Computed values

DFT-r2SCAN gives L21 Ni2TaAl a formation enthalpy of -0.47 eV/atom.
DFT-r2SCAN predicts that Co2VSe3 (space group P6_3/mmc) has a formation enthalpy of -0.50 eV/atom.
DFT-r2SCAN gives ScMn6AlGe5 (space group P-6m2) a formation enthalpy of -0.26 eV/atom.
DFT-r2SCAN predicts that Mn4N3 (space group I4/mmm) has a formation enthalpy of -0.56 eV/atom.